DFT results

crystal; case; method; remark; d_min(Mo-Ta) across the interface [Å]
coincidence interface of Mo(110) with bcc Ta(110); domain matching at 9:8 surface unit cells, 19.5° twist, Ta carrying strains of 1.1% and 1.1%; r2SCAN meta-GGA; "an idealized interface; a lower structure may exist; an atom of the conductor has entered the other material"; 2.66